Simulation summary

According to PET-OMAD-S (machine-learned potential), Ta3Ti2C3Si2 in R3m has a ΔE_f of -0.69 eV/atom.
At the LAK level, ZrNb2MoN4 in Cm (biaxial ε_∥ = +3%, (100) plane) shows an electronic DOS in a window of about ±0.2 eV centered on the Fermi energy of 0.240 states/eV per atom.
According to DFT-PBEsol, MnS in R-3m has an electron band mass of 0.68 m0.
According to MACE-MPA-0 (machine-learned potential), TiNbMoSi6 in P2 ((001) plane strained biaxially by +2.25%, remaining dimensions unchanged) has a strain energy of 23.62 meV/atom and a half-trace of the in-plane stress tensor (compression negative) of 11.11 GPa.
According to SCAN, ordered Sn0.5Ge0.25Si0.25O2 in Cmm2 has a calculated direct gap E_g,dir of 2.128 eV.
At the MACE-MPA-0 (machine-learned potential) level, BaPbZrNbO6 in P42/mmc shows a maximum zone-centre vibrational frequency of the computational cell of 653.4 cm⁻¹ and a total-energy difference E − E(ordered F-43m) of 2.419 meV/atom.
According to DFT-PBE, Hf2TiVS8 in Pm has a ΔE_f of -1.14 eV/atom.
According to PET-OMat-S (machine-learned potential), a sheet of Sb2Te3 (+2% biaxial strain in its plane) has a min. optical phonon freq. at Γ (imag. as negative) of 43.62 cm⁻¹.
According to DFT-PBE, Hf3V2N5 in Immm has a ρ of 10.84 g/cc, a mean NN distance of 2.189 Å, a unit-cell edge length a of 3.124 Å, a length of lattice vector b of 4.437 Å, a c lattice constant of 15.64 Å and an average of the 6 shortest interatomic distances from the V site of 2.206 Å.
According to DFT-r2SCAN, Ba2ZrSnO6 in P4/mmm (uniaxially strained by +3% along [001]) has an atomic volume of 14.7 Å³ per atom.
According to DFT-r2SCAN, a free-standing 2D crystal of ZnIn2S4 (remark: doubtful: so small a gap may close between the k-points) has a calculated energy gap of 0.03 eV.
At the DFT-PBE level, In4Ga2Sb3As3 in Cm shows an atomic volume of 30.8 Å³ per atom.